1. cubic copper zinc oxide (Cu5ZnO8) in No. 216: r2SCAN DOS near EF (about ±0.4 eV) 0.348 states/eV per atom, spin polarization near the Fermi level 56.56 %, highest spin magnetic moment among all atomic sites 0.949 μB
2. K2SrCd2O4 in C2/m, neutral Sr-on-Cd antisite, 27-atom cell: DD-r²SCANH calculated max. energy gap near EF 3.842 eV, calculated energy gap between occupied and unoccupied states 3.842 eV
3. tetragonal yttrium niobium nitride (Y4NbN5) in No. 79, (110)-oriented surface, 5.3-Å-thick slab: r²SCAN+SOC (remark: doubtful: it includes the strain energy of another functional's geometry) γ_surf 1.84 J/m²
4. CdI2-type tin diselenide, point defect Ir_Sn, on 1 of 9 sublattice sites: r²SCAN+D3(BJ)+SOC (remark: doubtful: it includes the strain energy of another functional's geometry) ΔE_sub 0.18 eV
5. tetragonal intermetallic Mg4Au3Ga(110) slab in No. 123, 6.9-Å-thick slab: PET-OMat-S (machine-learned potential) γ_surf 0.73 J/m²
6. monoclinic magnesium molybdenum nitride (Mg3MoN4) in No. 12, neutral point defect v_Mg (site 2 of 2), simulation box of 48 atoms: r²SCAN+D3(BJ)-ATM (remark: doubtful: the moment doesn't fit the electron count, so bands are partly filled on this k-mesh) total spin magnetic moment of the cell 1.814 μB, highest spin magnetic moment among all atomic sites 0.343 μB
7. Mg4La2PtAg in Amm2: PBEsol enthalpy of formation -0.45 eV/atom
8. monoclinic iron aluminum oxide (Fe9Al15O32) in No. 12, point defect Cl_O (site 11 of 12), on 1 of 32 sublattice sites: HSE06 (remark: not the ground state) total spin magnetic moment of the cell 36 μB, highest spin magnetic moment among all atomic sites 3.650 μB
9. orthorhombic ordered Na0.8Li0.2I(100) slab in No. 71, 6.7-Å-thick slab: HSE06 γ_surf 0.22 J/m²
10. triclinic barium platinum sulfide (BaPtS6) in No. 2: PBE0-1/3 calculated band gap 3.69 eV
11. Cu3Au-type PdCu3, point defect Bi_Cu, on 1 of 24 sublattice sites: PBEsol+DMFT largest persistent d-electron local moment in the paramagnet 0.000 μB, largest instantaneous d-electron local moment 0.595 μB
12. Hf4Ta2Al3C3 in C2/c, neutral Hf vacancy (site 1 of 2), 24-atom cell, from the pure elements: PET-OMat-S (machine-learned potential) E_form 4.62 eV
13. hexagonal intermetallic BaAgHgGa3 in No. 194: LDA (VWN) DOS near EF (about ±0.4 eV) 0.362 states/eV per atom
14. tetragonal ordered W0.625Mo0.375 in No. 123: PBEsol (remark: doubtful) DOS near EF (about ±0.2 eV) 0.476 states/eV per atom
15. Mg2ZnN2 in I4/mmm, (110) surface, 13.3 Å film: LDA ionization energy 4.46 eV
16. trigonal scandium silicide (Sc3Si5) in No. 157: TM (remark: doubtful: the average over energy may be far from the value at the Fermi level itself, and can even change the other way) DOS near EF (about ±0.4 eV) 0.357 states/eV per atom